amorphous As2Se3, one He atom, at one cell's lowest site, centred 3.27 Å from the nearest atom of the undisturbed glass, closest contact He to Se 3.38 Å
functional: r2SCAN+rVV10
remark: not checked against measurements; a learned potential made the glass
solution energy (from the free gas, negative if bound): -0.01 eV
zero-point correction to the solution energy: 0.02 eV

Nb2N (P-31m), Nb-site Hf (Hf_Nb), Δμi ≤ 0 and vacancy E_f ≥ 0 as the only bounds on the rich limits, no limits from other compounds
functional: RPBE on r2SCAN geometries
remark: not checked against measurements
solution energy (Nb-rich, Hf from bulk Hf): -0.52 eV
solution energy (N-rich, Hf from bulk Hf): -1.73 eV

WSi2 (I4/mmm), N bound to the Si vacancy, N with 1 Si and 4 W neighbors, including Si vacancy formation, chemical potentials from gaseous N2 for N and the pure element for Si
functional: r2SCAN+rVV10 on rescaled r2SCAN geometries
remark: not checked against measurements; vacancy energies converge slowly with the cell's size in this crystal
solution energy (without zero-point energy): 3.30 eV
solution energy (with zero-point energy from r2SCAN): 3.31 eV

ZrB2 (P6/mmm), O bound to the B vacancy, O coordinated by 1 B, vacancy formation energy included, O from H2O releasing H2, removed B referenced to elemental B
functional: r2SCAN+rVV10 on rescaled r2SCAN geometries
remark: not checked against measurements
solution energy (without zero-point energy): 3.83 eV
solution energy (with zero-point energy from r2SCAN): 3.62 eV

Mo3Al (Pm-3n), Al-site Co (Co_Al), Δμi ≤ 0 and vacancy E_f ≥ 0 as the only bounds on the rich limits, no limits from other compounds
functional: optB86b-vdW on r2SCAN geometries
remark: not checked against measurements
solution energy (Mo-rich, Co from bulk Co): 0.52 eV
solution energy (Al-rich, Co from bulk Co): 1.43 eV

Ti5Si3 (P63/mcm), Si-site Hf (Hf_Si), Δμi ≤ 0 and vacancy E_f ≥ 0 as the only bounds on the rich limits, no limits from other compounds
functional: RPBE on r2SCAN geometries
remark: not checked against measurements
solution energy (Ti-rich, Hf from bulk Hf): 1.92 eV
solution energy (Si-rich, Hf from bulk Hf): 3.92 eV

RuTi (Pm-3m), Ru-site Au (Au_Ru)
functional: RPBE on r2SCAN geometries
remark: not checked against measurements
solution energy (against bulk Au and bulk Ru): 1.54 eV

Ni2Si (Pnma), Si-site Ge (Ge_Si), Δμi ≤ 0 and vacancy E_f ≥ 0 as the only bounds on the rich limits, no limits from other compounds
functional: r²SCAN
remark: not checked against measurements
solution energy (Ni-rich, Ge from bulk Ge): -0.71 eV
solution energy (Si-rich, Ge from bulk Ge): 0.87 eV

RuAl (Pm-3m), Be on Ru's site, rich limits set by the pure elements or spontaneous vacancies, ignoring other compounds
functional: optB86b-vdW on r2SCAN geometries
remark: not checked against measurements
solution energy (Ru-rich, Be from bulk Be): 0.85 eV
solution energy (Al-rich, Be from bulk Be): -0.40 eV

RhSi (Pnma), Ca on Rh's site
functional: RPBE on r2SCAN geometries
remark: not checked against measurements
solution energy (against bulk Ca and bulk Rh): 3.41 eV

MoP (P-6m2), interstitial Si (Si_i)
functional: PBEsol on r2SCAN geometries
remark: not checked against measurements
solution energy (against bulk Si): 4.64 eV

NbC (Fm-3m), interstitial Ir (Ir_i)
functional: optB86b-vdW on r2SCAN geometries
remark: not checked against measurements; it pushes an atom of C off its site
solution energy (against bulk Ir): 7.87 eV

single interstitial Ni atom in a-La2Si2O7, q = -1, EF = Eg/2 above the VBM, average of the lowest-energy sites of all cells
functional: r²SCAN
remark: not checked against measurements; a learned potential made the glass
solution energy (against bulk Ni): 3.39 eV
solution energy (against a free Ni atom): -1.20 eV

Ta2C (P-3m1), interstitial B (B_i), minimum-energy position, for B2H6 decomposing to dissolved B and free H2
functional: PBEsol on rescaled r2SCAN geometries
remark: not checked against measurements
solution energy (without zero-point energy): -0.03 eV
solution energy (with zero-point energy from r2SCAN): -0.34 eV

WC (P-6m2), Au on W's site, rich limits set by the pure elements or spontaneous vacancies, ignoring other compounds
functional: RPBE on r2SCAN geometries
remark: not checked against measurements
solution energy (W-rich, Au from bulk Au): 5.39 eV
solution energy (C-rich, Au from bulk Au): 4.99 eV

an extra Rh atom in amorphous As2Se3, charge +2, Fermi level at mid-gap, mean over cells' lowest sites
functional: DD-PBE0 on r2SCAN geometries
remark: not checked against measurements; a learned potential made the glass; the guest binds to a flaw of the glass in some cells; charge or spin leaves the guest in some cells
solution energy (against a free Rh atom): -4.80 eV

Ta3N5 in the amorphous state, one He atom, lowest-energy solute site in one amorphous cell, centred 2.6 Å from the nearest atom of the solute-free host, minimum solute–host separation r(He–N) = 2.61 Å
functional: rev-vdW-DF2 on r2SCAN+rVV10 geometries
remark: not checked against measurements; a learned potential made the glass
solution energy (from the free gas, negative if bound): 0.15 eV

HfB2 (P6/mmm), Hf-site Sc (Sc_Hf), Δμi ≤ 0 and vacancy E_f ≥ 0 as the only bounds on the rich limits, no limits from other compounds
functional: optB86b-vdW on r2SCAN geometries
remark: not checked against measurements; may not be converged with the cell's size
solution energy (Hf-rich, Sc from bulk Sc): -0.13 eV
solution energy (B-rich, Sc from bulk Sc): -3.25 eV

RuSi (Pm-3m), Ru-site Al (Al_Ru)
functional: RPBE on r2SCAN geometries
remark: not checked against measurements; may not be converged with the cell's size
solution energy (against bulk Al and bulk Ru): 2.85 eV

single interstitial Ir atom in a-CaMgSi2O6, q = +2, EF = Eg/2 above the VBM, average of the lowest-energy sites of all cells
functional: r2SCAN+rVV10 on r2SCAN geometries
remark: not checked against measurements; a learned potential made the glass
solution energy (against bulk Ir): 4.23 eV
solution energy (against a free Ir atom): -3.34 eV

TiTaN2 (I41/amd), Ta-site Rh (Rh_Ta), ordered phase of the alloy
functional: r²SCAN
remark: not checked against measurements
solution energy (against bulk Rh and bulk Ta): 2.64 eV

TaSi2 (P6222), Cl bound to the Si vacancy, Cl coordination: 5 Ta + 7 Si, incl. E_f of the Si vacancy, μ_Cl from Cl2(g), μ_Si from elemental Si
functional: PBEsol on rescaled r2SCAN geometries
remark: not checked against measurements
solution energy (without zero-point energy): 2.72 eV
solution energy (with zero-point energy from r2SCAN): 2.74 eV

Hf2Si2O5N2 in the amorphous state, one Ar atom, lowest-energy solute site in one amorphous cell, centred 2.61 Å from the nearest atom of the solute-free host, minimum solute–host separation r(Ar–O) = 2.81 Å
functional: PBE0-D3(BJ) on r2SCAN+rVV10 geometries
remark: not checked against measurements; a learned potential made the glass
solution energy (from the free gas, negative if bound): 0.22 eV

ZrSiO4 in the amorphous state, one Ne atom, lowest-energy solute site in one amorphous cell, centred 2.81 Å from the nearest atom of the solute-free host, minimum solute–host separation r(Ne–O) = 2.83 Å
functional: rev-vdW-DF2 on r2SCAN+rVV10 geometries
remark: not checked against measurements; a learned potential made the glass
solution energy (from the free gas, negative if bound): -0.08 eV

HfN (Fm-3m), interstitial I (I_i), energetically most favorable site, I dislodges N and takes its place, 6 Hf and 12 N around I, host N moved off regular sites, for HI decomposing to dissolved I and free H2
functional: PBEsol on rescaled r2SCAN geometries
remark: not checked against measurements; the lowest interstitial has a host atom off its site, which may take a high barrier to reach; the small cell strains the interstitial, raising its energy
solution energy (without zero-point energy): 14.01 eV
solution energy (with zero-point energy from r2SCAN): 14.04 eV

Ru2Al3 (I4/mmm), Br bound to the Al vacancy, lowest-energy Al site, Br coordinated by 5 Ru and 5 Al, vacancy formation energy included, Br from HBr releasing H2, Al referenced to the pure element
functional: r2SCAN+rVV10 on rescaled r2SCAN geometries
remark: not checked against measurements
solution energy (without zero-point energy): 3.83 eV
solution energy (with zero-point energy from r2SCAN): 3.84 eV

amorphous Ga2O3, one triplet O2 molecule, at one cell's lowest site, centred 2.59 Å from the nearest atom of the undisturbed glass, closest contact O to O 2.58 Å
functional: PBE0-D3(BJ) on r2SCAN+rVV10 geometries
remark: not checked against measurements; a learned potential made the glass; the search can miss sites where the gas takes an electron or reacts
solution energy (from the free gas, negative if bound): 0.18 eV

extra Ir atom in porous OSG (SiCOH) with CH3:Si = 2:3, charge 0 e, most stable site in each amorphous cell, cell-averaged
functional: PBEsol on r2SCAN geometries
remark: not checked against measurements; the glass is a bond-switching model
solution energy (against bulk Ir): 4.30 eV
solution energy (against a free Ir atom): -4.08 eV

single interstitial P atom in a-WSi2, largest interstitial voids as initial sites, relaxed, arithmetic mean over sites
functional: r²SCAN
remark: not checked against measurements; a learned potential made the glass
solution energy (against bulk P): 0.32 eV

Ni2Al3 (P-3m1), F bound to the Al vacancy, vacancy-trapped F, energetically preferred among inequivalent Al sites, 2 Al nearest neighbours, plus one Ni atom transferred from its own site to an Al site, vacancy creation counted, F from F2 gas, extracted Al to the pure element
functional: RPBE on rescaled r2SCAN geometries
remark: not checked against measurements
solution energy (without zero-point energy): -0.04 eV
solution energy (with zero-point energy from r2SCAN): -0.02 eV

single interstitial Ni atom in a-Ta3N5, charge 0 e, most stable site in each amorphous cell, cell-averaged
functional: HSE06 on r2SCAN geometries
remark: not checked against measurements; a learned potential made the glass; charge or spin leaves the guest in some cells; an electronic state is unsure
solution energy (against a free Ni atom): -3.53 eV

an extra Ir atom in borophosphosilicate glass with three B and two P to 14 Si, charge +2, Fermi level at mid-gap, mean over cells' lowest sites
functional: DD-PBE0 on r2SCAN geometries
remark: not checked against measurements; the glass is a bond-switching model
solution energy (against a free Ir atom): -1.03 eV